First-principles data

Al3RuNi (Cmme, orthorhombic), superlattice, 2/2 stacking by r2SCAN meta-GGA → electronic DOS in a window of about ±0.4 eV centered on the Fermi energy 0.372 states/eV per atom
Cr2Mn3Al (P4/mmm) by MS2 → electronic DOS in a window of about ±0.4 eV centered on the Fermi energy 0.537 states/eV per atom
Sn3In2Sr2 (C2/m, monoclinic) by r2SCAN meta-GGA → electronic DOS in a window of about ±0.4 eV centered on the Fermi energy 0.365 states/eV per atom
FeCoYSiGe (P-4m2, tetragonal), superlattice, 1/1 stacking by LAK → electronic DOS in a window of about ±0.4 eV centered on the Fermi energy 0.526 states/eV per atom